Calculated properties

Q: What does HSE06-D3//r²SCAN+rVV10 give for RuCp2 adsorbed on fluorinated α-Al2O3(0001), with 15.3 bridging F per nm² (molecular adsorption, coverage 0.73 nm⁻²) (remark: not checked against measurements)?
A: The energy of adsorption, negative when adsorption is favorable is -0.54 eV.

Q: What does HSE06-D3//r²SCAN+rVV10 give for AlCl₃ adsorbate on a substrate-free MoS₂ monolayer (molecular adsorption, coverage 0.72 nm⁻²) (remark: not checked against measurements; counts from the monomer, though the vapour can be largely dimers)?
A: The energy of adsorption, negative when adsorption is favorable is -1.09 eV.